Calculated properties

N_O-V_Mg in MgO (charge 0, spin 1/2, about Cs symmetry, nucleus: Mg with 5 O at 2.00 to 2.15 Å, 2.55 Å from the atom with the most spin) was studied in r²SCAN on HSE06 geometries (remark: this charge is never the stable one; the isotropic part lacks core polarization), where its ²⁵Mg isotropic hyperfine coupling constant equals 0.27 MHz and its ²⁵Mg axial hyperfine parameter b (A∥ = a + 2b) equals -0.33 MHz.